Relaxed structures from a DFT study of interstitial H at the As core of the 90° Shockley partial in AlAs (F-43m)

They can include metastable forms and reference structures, such as a clean host or a free molecule. Learned potentials proposed many of the starting structures, and made any amorphous part.

The defect in the dipole's cell (Al288As288H, charge -3), relaxed in r2SCAN:
577
Lattice="19.6482 -19.728 0.0167 22.0094 19.728 -0.0284 0 0 16.0645" pbc="T T T"
As 20.418 -16.866 0.014
Al 22.713 -16.03 0.017
As 15.651 -13.603 0.012
Al 17.974 -12.768 0.011
As 10.978 -10.291 0.02
As 17.965 -10.297 0.007
Al 20.288 -9.467 0.004
As 20.336 -7.003 0.003
Al 29.528 -6.209 -0.003
Al 8.617 -6.128 0.017
As 8.53 -3.67 0.021
As 22.782 -3.708 -0.003
Al 3.834 -2.864 0.016
Al 18.21 -2.885 -0.002
As 38.336 -0.442 0.024
Al 1.136 0.407 0.025
Al 7.943 0.407 0.038
As 21.178 2.864 -0.009
As 28.136 2.868 0.003
Al 23.508 3.704 -0.006
Al 16.68 3.755 -0.008
As 30.607 6.128 0.025
As 16.75 6.195 -0.005
As 23.626 6.165 -0.007
Al 32.96 6.934 0.009
Al 19.048 6.997 -0.01
Al 25.956 6.99 0
As 19.072 9.444 -0.007
As 25.997 9.454 -0.005
Al 14.459 10.241 0.001
Al 21.372 10.276 -0.01
Al 28.325 10.28 0.004
As 14.442 12.679 0.024
As 21.34 12.729 -0.011
As 28.306 12.746 -0.008
Al 16.741 13.487 0.012
Al 23.642 13.564 -0.012
As 23.543 16.018 -0.015
Al 18.917 16.829 0.001
As 36.324 -3.815 0.063
Al 31.862 -2.902 0.068
As 3.476 -0.416 0.083
Al 35.985 0.327 0.128
Al 30.533 3.641 0.061
As 32.171 -0.53 0.162
Al 13.971 0.616 0.252
Al 11.649 0.612 1.363
As 12.265 -3.586 1.859
As 10.959 2.938 1.921
As 16.96 -16.866 2.02
Al 19.266 -16.034 2.024
As 19.162 -13.571 2.018
As 26.062 -13.517 1.988
Al 14.457 -12.798 2.022
Al 21.471 -12.746 2.015
As 14.469 -10.304 2.014
As 21.447 -10.284 2.01
As 28.342 -10.26 1.987
Al 16.803 -9.469 2.017
Al 30.66 -9.49 1.993
Al 9.826 -9.411 2.03
Al 23.754 -9.447 2.008
As 30.661 -7.061 1.989
As 16.854 -6.995 2.02
As 23.789 -6.992 2.005
As 9.846 -6.914 2.022
Al 19.192 -6.174 2.014
Al 26.102 -6.173 1.996
Al 32.947 -6.216 2.047
Al 12.197 -6.074 1.952
As 5.052 -3.667 2.031
As 19.325 -3.711 2.02
As 26.197 -3.718 1.992
Al 21.665 -2.872 2.008
Al 28.509 -2.903 1.982
Al 35.183 -2.859 2.037
Al 14.705 -2.828 1.986
As 34.759 -0.478 2.044
As 21.956 -0.418 2.016
As 28.766 -0.448 1.959
Al 17.536 0.398 2.031
Al 24.288 0.431 1.998
Al 39.409 0.409 2.017
As 4.221 2.872 2.005
As 17.755 2.859 2.001
As 24.649 2.88 2.009
Al 34.184 3.51 2.01
Al 20.057 3.695 2.005
Al 27.015 3.695 2.024
Al 6.482 3.762 1.965
Al 13.225 3.801 1.966
As 34.135 6.039 2
As 13.288 6.237 1.994
As 20.172 6.153 1.999
As 27.116 6.166 2.013
Al 8.711 7.028 1.952
Al 15.598 6.994 1.999
Al 22.482 6.993 2.002
Al 29.468 6.965 2.04
As 15.613 9.434 2.004
As 22.525 9.454 2
As 29.507 9.454 2.015
Al 17.916 10.243 2.005
Al 24.84 10.291 2.002
As 17.895 12.683 2.014
As 24.823 12.753 2
Al 20.177 13.542 2
Al 27.14 13.597 2.002
As 20.083 15.991 2.002
Al 22.359 16.841 1.996
As 22.074 19.296 2.01
As 32.924 -3.783 2.095
Al 7.373 -2.788 2.063
As 15.263 -0.43 2.062
Al 4.668 0.427 2.064
As 31.737 2.751 2.057
As 7.049 -0.338 2.183
Al 31.127 0.316 2.157
As 11.791 -0.391 3.674
Al 11.208 -2.766 3.929
Al 27.709 0.4 3.946
Al 36.01 0.371 3.882
As 20.435 -16.856 4.038
Al 22.733 -16.027 4.035
As 15.68 -13.573 4.028
As 22.625 -13.567 4.024
Al 18 -12.749 4.027
Al 24.922 -12.737 4.014
As 10.988 -10.289 4.029
As 17.98 -10.284 4.022
As 24.888 -10.284 4.012
Al 20.301 -9.461 4.02
Al 27.193 -9.477 4
Al 13.313 -9.421 4.013
As 20.347 -6.999 4.017
As 27.198 -7.04 4.003
As 13.34 -6.925 3.994
Al 29.516 -6.303 3.996
Al 22.664 -6.162 4.013
Al 15.699 -6.137 4.028
Al 8.692 -6.009 4.032
As 29.52 -3.89 3.973
As 36.324 -3.768 4.015
As 15.801 -3.668 4.038
As 22.791 -3.705 4.012
As 8.727 -3.492 4.041
Al 3.817 -2.87 4.033
Al 18.184 -2.865 4.027
Al 25.114 -2.873 4.002
As 3.486 -0.417 4.033
As 25.385 -0.419 4.004
As 38.348 -0.428 4.036
Al 1.165 0.42 4.03
Al 14.085 0.389 4.036
As 28.194 2.84 4.024
As 35.484 2.826 4.009
As 14.311 2.864 3.96
As 21.183 2.867 4.015
As 7.556 3.021 4.002
Al 16.61 3.682 3.998
Al 23.509 3.712 4.012
Al 37.792 3.687 4.003
Al 9.856 3.795 3.951
As 16.715 6.14 4.003
As 30.639 6.088 4.048
As 9.853 6.241 3.956
As 23.634 6.176 4.009
Al 32.984 6.937 4.002
Al 12.152 7.032 3.998
Al 19.021 6.963 4.006
Al 25.963 7.012 4.011
As 19.061 9.414 4.007
As 12.152 9.467 4.001
As 26.019 9.483 4.008
Al 14.466 10.239 4.009
Al 21.36 10.264 4.007
Al 28.351 10.329 4.01
As 14.455 12.674 4.017
As 21.336 12.719 4.007
As 28.368 12.815 4.004
Al 16.741 13.519 4.009
Al 23.636 13.557 4.006
As 23.532 16.012 4.006
Al 18.931 16.842 4.005
Al 31.763 -3.022 4.114
As 18.545 -0.42 4.091
Al 20.878 0.415 4.05
Al 30.63 3.583 4.072
Al 8.057 0.624 4.275
As 31.293 -0.606 4.545
Al 10.373 0.612 5.384
As 28.98 -0.581 5.788
As 34.968 -0.457 5.895
As 10.973 2.948 5.937
As 19.165 -13.568 6.041
As 26.058 -13.516 6.039
Al 14.508 -12.742 6.035
Al 21.475 -12.746 6.036
As 14.491 -10.264 6.021
As 21.447 -10.283 6.03
As 28.341 -10.262 6.011
Al 16.825 -9.453 6.03
Al 30.653 -9.478 6.028
Al 9.828 -9.408 6.031
Al 23.755 -9.45 6.019
As 16.872 -6.988 6.024
As 23.789 -6.995 6.021
As 30.655 -7.043 6.028
As 9.845 -6.913 6.036
Al 32.967 -6.275 6.046
Al 19.208 -6.169 6.027
Al 26.104 -6.191 6.015
Al 12.194 -6.072 6.022
As 5.031 -3.697 6.031
As 19.345 -3.71 6.023
As 26.195 -3.74 6.011
As 12.253 -3.582 6.023
Al 28.515 -2.988 5.974
Al 21.687 -2.871 6.025
Al 35.182 -2.925 5.999
Al 7.339 -2.806 6.034
As 22.021 -0.422 6.036
Al 24.344 0.434 6.022
Al 39.418 0.418 6.043
As 4.209 2.879 6.038
As 17.724 2.859 6.016
As 24.66 2.887 6.015
Al 13.259 3.738 5.977
Al 20.04 3.686 6.015
Al 27.02 3.705 5.998
Al 34.295 3.675 6.02
Al 6.479 3.762 6.037
As 20.163 6.146 6.014
As 13.283 6.19 5.995
As 27.119 6.174 6.014
As 34.191 6.151 6.015
Al 8.711 7.021 5.977
Al 15.589 6.977 6.009
Al 22.474 6.988 6.012
Al 29.467 6.984 6.021
As 15.611 9.421 6.012
As 22.521 9.447 6.013
As 29.506 9.468 6.016
Al 17.914 10.237 6.009
Al 24.835 10.282 6.013
As 17.896 12.681 6.002
As 24.815 12.74 6.012
Al 20.18 13.545 6.014
Al 27.13 13.578 6.007
As 20.087 16 6.011
Al 22.366 16.85 6.018
As 22.106 19.311 6.033
As 16.965 -16.86 6.056
Al 19.275 -16.033 6.054
As 32.948 -3.844 6.071
Al 14.663 -2.803 6.065
As 6.772 -0.406 6.109
Al 4.5 0.418 6.081
Al 17.354 0.412 6.08
As 31.954 2.812 6.089
As 14.972 -0.353 6.19
Al 32.696 0.418 6.251
As 10.234 -0.405 7.679
Al 10.847 -2.787 7.938
Al 27.96 0.416 7.908
Al 36.015 0.411 7.894
As 22.625 -13.561 8.049
Al 24.914 -12.693 8.035
As 10.984 -10.264 8.046
As 17.978 -10.281 8.045
As 24.898 -10.244 8.032
Al 20.301 -9.456 8.041
Al 13.324 -9.444 8.035
Al 27.21 -9.439 8.019
As 13.371 -6.965 8.011
As 20.351 -6.992 8.039
As 27.239 -6.988 8.026
Al 15.72 -6.16 8.035
Al 22.675 -6.157 8.034
Al 29.554 -6.195 8.035
Al 8.619 -6.126 8.049
As 36.326 -3.808 7.986
As 15.854 -3.701 8.03
As 22.816 -3.695 8.033
As 29.617 -3.738 8.026
Al 18.214 -2.879 8.035
Al 25.15 -2.856 8.022
As 18.569 -0.434 8.027
As 25.558 -0.409 7.965
As 38.319 -0.44 8.042
Al 20.888 0.416 8.021
As 35.46 2.84 8.049
As 7.623 2.885 8.016
As 21.177 2.869 8.022
As 28.222 2.869 7.977
As 14.392 3.016 8.012
Al 30.622 3.644 8.028
Al 23.506 3.711 8.016
Al 37.792 3.682 8.049
Al 9.875 3.779 7.953
Al 16.675 3.759 8.025
As 30.635 6.132 8.019
As 9.848 6.223 7.982
As 16.745 6.199 8.023
As 23.624 6.171 8.022
Al 12.154 7.002 8.005
Al 19.045 6.995 8.021
Al 25.954 6.995 8.019
Al 32.977 6.971 8.014
As 12.151 9.443 8.014
As 19.074 9.44 8.018
As 25.998 9.458 8.023
Al 14.466 10.214 8.024
Al 21.373 10.276 8.021
Al 28.325 10.287 8.024
As 14.454 12.648 8.037
As 21.345 12.728 8.021
As 28.307 12.751 8.021
Al 16.745 13.478 8.004
Al 23.647 13.564 8.022
As 23.551 16.018 8.023
Al 18.925 16.825 8.016
As 20.425 -16.86 8.073
Al 22.719 -16.025 8.063
As 15.672 -13.574 8.053
Al 17.995 -12.75 8.052
As 8.531 -3.669 8.055
Al 31.95 -3.038 8.133
Al 3.842 -2.863 8.053
As 3.489 -0.415 8.13
Al 1.156 0.415 8.099
Al 7.945 0.408 8.076
Al 13.966 0.618 8.287
As 32.503 -0.638 8.496
Al 11.648 0.611 9.398
As 34.73 -0.652 9.673
As 12.264 -3.584 9.894
As 26.062 -13.514 10.026
As 21.449 -10.285 10.048
As 28.337 -10.256 10.026
Al 30.649 -9.486 10.038
Al 23.758 -9.441 10.045
As 30.645 -7.051 10.046
As 23.807 -6.983 10.041
Al 19.197 -6.172 10.048
Al 26.122 -6.155 10.036
Al 12.197 -6.071 9.988
As 26.244 -3.697 10.034
Al 35.196 -3.071 10.007
Al 21.683 -2.866 10.035
Al 28.566 -2.882 10.046
Al 14.704 -2.826 10.02
As 22.015 -0.414 10.022
As 28.865 -0.426 9.998
Al 24.374 0.424 9.978
As 4.227 2.872 10.046
As 10.958 2.937 9.954
As 17.754 2.865 10.032
As 24.666 2.879 10.01
Al 34.117 3.595 10.03
Al 20.057 3.7 10.035
Al 27.03 3.689 10.001
Al 6.484 3.765 10.002
Al 13.224 3.799 9.999
As 34.12 6.093 10.021
As 13.288 6.234 10.029
As 20.171 6.158 10.033
As 27.123 6.161 10.017
Al 8.709 7.031 9.99
Al 15.599 6.989 10.033
Al 22.482 6.995 10.032
Al 29.468 6.979 10.032
As 15.614 9.427 10.038
As 22.524 9.455 10.033
As 29.507 9.463 10.03
Al 17.916 10.236 10.026
Al 24.841 10.289 10.033
As 17.893 12.676 10.016
As 24.822 12.751 10.034
Al 20.176 13.54 10.026
Al 27.141 13.594 10.036
As 20.078 15.985 10.021
Al 22.351 16.842 10.024
As 22.021 19.29 10.039
As 16.941 -16.91 10.081
Al 19.246 -16.05 10.082
As 19.151 -13.584 10.062
Al 14.457 -12.797 10.063
Al 21.463 -12.748 10.056
As 14.47 -10.304 10.052
Al 16.804 -9.47 10.055
Al 9.827 -9.408 10.062
As 16.858 -6.995 10.056
As 9.847 -6.911 10.055
Al 32.965 -6.338 10.087
As 32.953 -3.93 10.139
As 5.053 -3.671 10.069
As 19.338 -3.707 10.051
Al 7.373 -2.791 10.099
As 15.261 -0.429 10.095
Al 39.311 0.343 10.14
Al 4.674 0.427 10.111
Al 17.533 0.403 10.062
As 31.693 2.832 10.08
As 7.054 -0.34 10.22
Al 31.166 0.409 10.232
As 11.791 -0.392 11.709
Al 24.925 -12.722 12.049
As 24.904 -10.263 12.048
Al 27.21 -9.435 12.038
As 20.341 -7.016 12.049
As 27.241 -6.982 12.044
As 13.338 -6.93 12.028
Al 22.662 -6.166 12.045
As 36.368 -3.827 12.017
As 22.801 -3.706 12.039
Al 25.128 -2.863 12.037
Al 11.206 -2.766 11.963
As 38.047 -0.472 12.022
As 25.416 -0.409 12.013
Al 34.547 0.34 11.96
Al 27.742 0.436 12.004
As 35.236 2.735 12.036
As 14.314 2.863 11.993
As 21.193 2.867 12.037
As 28.144 2.879 12.035
As 7.56 3.019 12.035
Al 37.671 3.524 12.044
Al 16.613 3.685 12.033
Al 23.523 3.705 12.028
Al 9.858 3.793 11.985
As 16.716 6.143 12.04
As 9.853 6.239 11.989
As 23.641 6.17 12.033
Al 32.963 6.939 12.049
Al 12.151 7.027 12.031
Al 19.021 6.969 12.04
Al 25.971 7 12.032
As 19.056 9.422 12.04
As 12.15 9.461 12.034
As 26.022 9.473 12.035
Al 21.358 10.265 12.04
Al 28.352 10.32 12.04
As 21.326 12.719 12.04
As 28.367 12.807 12.037
Al 16.747 13.472 12.026
Al 23.629 13.555 12.039
As 23.52 16.008 12.037
Al 18.951 16.891 12.024
As 20.435 -16.869 12.075
Al 22.73 -16.026 12.071
As 15.604 -13.691 12.064
As 22.627 -13.564 12.059
Al 17.937 -12.812 12.064
As 10.982 -10.289 12.066
As 17.953 -10.331 12.056
Al 20.279 -9.484 12.053
Al 13.308 -9.428 12.051
Al 29.555 -6.181 12.054
Al 15.696 -6.14 12.06
Al 8.691 -6.014 12.067
As 15.803 -3.67 12.068
As 29.636 -3.726 12.06
As 8.726 -3.497 12.076
Al 3.807 -2.874 12.065
Al 18.185 -2.865 12.052
Al 31.948 -2.919 12.126
As 3.466 -0.422 12.062
As 18.559 -0.42 12.108
Al 1.132 0.398 12.059
Al 14.085 0.388 12.069
Al 20.899 0.413 12.053
Al 30.531 3.673 12.097
As 30.606 6.149 12.059
Al 14.469 10.213 12.055
As 14.461 12.637 12.079
As 32.184 -0.458 12.219
Al 8.06 0.623 12.311
Al 10.375 0.611 13.419
As 28.343 -10.257 14.042
Al 26.107 -6.159 14.049
As 19.335 -3.723 14.048
As 26.215 -3.704 14.048
Al 21.675 -2.878 14.046
As 22.005 -0.429 14.049
As 28.775 -0.426 14.017
Al 39.286 0.323 13.961
Al 24.323 0.43 14.031
As 10.977 2.947 13.97
As 17.732 2.857 14.046
As 24.647 2.882 14.046
Al 13.263 3.736 14.01
Al 20.05 3.684 14.042
As 20.167 6.146 14.045
As 13.286 6.187 14.026
Al 8.712 7.025 14.006
Al 15.591 6.976 14.05
Al 22.481 6.982 14.043
As 22.521 9.443 14.045
Al 17.911 10.244 14.05
Al 24.837 10.274 14.045
As 24.811 12.734 14.043
Al 20.168 13.549 14.049
Al 27.128 13.57 14.04
As 20.065 15.995 14.046
Al 22.343 16.848 14.047
As 22.035 19.3 14.043
As 16.919 -16.926 14.069
Al 19.228 -16.064 14.068
As 19.141 -13.595 14.068
As 26.06 -13.514 14.069
Al 14.442 -12.817 14.066
Al 21.455 -12.757 14.064
As 14.463 -10.32 14.05
As 21.44 -10.292 14.061
Al 16.797 -9.486 14.059
Al 30.652 -9.467 14.054
Al 9.826 -9.416 14.073
Al 23.75 -9.446 14.05
As 16.859 -7.013 14.052
As 23.793 -6.988 14.052
As 30.657 -7.032 14.059
As 9.844 -6.919 14.072
Al 19.195 -6.184 14.054
Al 32.962 -6.249 14.089
Al 12.192 -6.075 14.055
As 32.967 -3.825 14.135
As 5.027 -3.703 14.061
As 12.254 -3.584 14.055
Al 35.27 -3.083 14.061
Al 28.531 -2.876 14.06
Al 7.334 -2.809 14.066
Al 14.664 -2.804 14.095
As 35.229 -0.654 14.07
As 6.768 -0.409 14.137
Al 4.494 0.414 14.103
Al 17.365 0.41 14.103
As 31.659 2.793 14.114
As 4.214 2.876 14.066
Al 34.083 3.543 14.079
Al 26.999 3.709 14.053
Al 6.482 3.763 14.066
As 34.11 6.057 14.063
As 27.112 6.176 14.051
Al 29.457 6.987 14.073
As 15.612 9.419 14.063
As 29.502 9.469 14.056
As 17.884 12.688 14.054
As 14.98 -0.354 14.218
Al 31.114 0.336 14.257
H 33.831 -0.637 14.71
As 10.233 -0.406 15.712
Al 27.2 -9.448 16.049
As 13.366 -6.978 16.039
Al 10.847 -2.789 15.969
Al 20.885 0.411 16.047
Al 27.712 0.422 16.026
As 35.416 2.77 16.046
As 7.625 2.884 16.045
As 14.396 3.015 16.044
Al 37.739 3.647 16.044
Al 9.877 3.779 15.984
As 9.85 6.223 16.009
Al 12.156 7.003 16.032
As 12.154 9.441 16.035
As 22.62 -13.567 16.072
Al 24.908 -12.7 16.062
As 24.889 -10.252 16.06
Al 13.314 -9.461 16.062
As 27.219 -7.004 16.054
Al 15.715 -6.169 16.062
Al 22.657 -6.167 16.061
As 29.587 -3.777 16.056
As 15.85 -3.708 16.058
Al 25.105 -2.865 16.051
As 18.567 -0.44 16.055
As 25.382 -0.411 16.054
